DFT results

According to vdW-DF, wurtzite MgO in P63mc (-3% biaxial strain in the (11-20) plane) has a theoretical smallest direct gap of 3.510 eV. Experimentally, unstrained MgO (Fm-3m) has a band gap of 7.8 eV (direct).

According to PBE0@PBE, orthorhombic ruthenium ditelluride has a theoretical smallest direct gap of 2.342 eV.